DFT results

With PBE+D3, we obtain for rock-salt barium sulfide (+1% biaxial strain in the (001) plane, other dimensions held) a hole mass (harmonic mean over directions) of 0.563 m_e, an energy relative to the unstrained cell of 2.213 meV/atom and a mean in-plane stress, positive in tension of 1.047 GPa. With GLLB-SC, we obtain for cubic boron nitride (-1% biaxial strain in the (110) plane) a hole mass (harmonic mean over directions) of 0.574 m_e. With r²SCAN, we obtain for hexagonal sodium antimonide (-2% biaxial strain in the (0001) plane) a hole mass (harmonic mean over directions) of 0.367 m_e, an energy relative to the unstrained cell of 4.683 meV/atom and a mean in-plane stress, positive in tension of -1.354 GPa. Calculations on stishovite (silica) [No. 136] with PBEsol yield a hole mass (harmonic mean over directions) of 1.223 m_e. Calculations on titanium orthosilicate [No. 119] with PBEsol+U (remark: doubtful) yield a hole mass (harmonic mean over directions) of 3.539 m_e. With PBEsol+D3(BJ), we obtain for ordered Mg0.75Zn0.25O [No. 221] (-3% biaxial strain in the (001) plane, other dimensions held) (remark: doubtful) a hole mass (harmonic mean over directions) of 0.850 m_e. With r2SCAN+D3(BJ), we obtain for 2H-SnS2 [P-3m1] a hole mass (harmonic mean over directions) of 0.837 m_e. With r²SCAN, we obtain for layered lithium cobalt oxide a hole mass (harmonic mean over directions) of 3.677 m_e. With LDA, we obtain for NaNCO [No. 160] a hole mass (harmonic mean over directions) of 2.056 m_e. Calculations on aluminum arsenide with WC yield a hole mass (harmonic mean over directions) of 0.229 m_e. With PBEsol, we obtain for InGa3N4 [I-42m] a hole mass (harmonic mean over directions) of 0.264 m_e. Calculations on ZrPtGe [No. 216] with LDA yield a hole mass (harmonic mean over directions) of 0.385 m_e. Measurements on unstrained ZnSe (zincblende, F-43m) find a hole mass of 0.6 m_e. Calculations on zinc-blende ZnSe [F-43m] (+1.5% biaxial strain in the (001) plane) with r2SCAN+D3(BJ) yield a hole mass (harmonic mean over directions) of 0.276 m_e, an energy relative to the unstrained cell of 2.685 meV/atom and a mean in-plane stress, positive in tension of 1.194 GPa. With PW91, we obtain for ordered Mg0.5Zn0.5O [No. 123] a hole mass (harmonic mean over directions) of 0.771 m_e. Calculations on cubic perovskite CsHgF3 (at 2.5 GPa) with PBE yield a hole mass (harmonic mean over directions) of 0.816 m_e. Calculations on aluminum nitride with mBJ yield a hole mass (harmonic mean over directions) of 0.748 m_e. Calculations on ScAlN2 [P4/mmm] (+1.2% uniaxial strain along [110]) with mBJ yield a hole mass (harmonic mean over directions) of 0.383 m_e. Calculations on ordered Sc0.5In0.5N [No. 115] with PBEsol yield a hole mass (harmonic mean over directions) of 1.104 m_e, a shear modulus (Hill average) of 44.05 GPa, a Young's modulus (Hill average) of 119.7 GPa, an elastic constant C11 of 232.6 GPa and an elastic constant C12 of 76.53 GPa. Calculations on InAl2P3 [No. 119] (on the lattice of InAl2As3) with SCAN yield a hole mass (harmonic mean over directions) of 0.281 m_e. With mBJ, we obtain for T2-MgAl2C2 (+2% uniaxial strain along [11-20], other dimensions held) (remark: doubtful) a hole mass (harmonic mean over directions) of 0.668 m_e. With LDA, we obtain for cubic lithium antimonide (-1.6% biaxial strain in the (001) plane) a hole mass (harmonic mean over directions) of 0.272 m_e, an energy relative to the unstrained cell of 1.382 meV/atom and a mean in-plane stress, positive in tension of -0.841 GPa. When unstrained C (diamond, Fd-3m) is measured, the hole mass is 1.1 m_e (300 K). Calculations on C [Fd-3m] (+0.8% biaxial strain in the (001) plane) with WC yield a hole mass (harmonic mean over directions) of 0.341 m_e, an energy relative to the unstrained cell of 2.539 meV/atom and a mean in-plane stress, positive in tension of 8.742 GPa. Calculations on rutile SnO2 [P42/mnm] (at 12 GPa) with PBE yield a hole mass (harmonic mean over directions) of 1.357 m_e. With r²SCAN, we obtain for NaNbS2 [P63/mmc] a hole mass (harmonic mean over directions) of 0.628 m_e.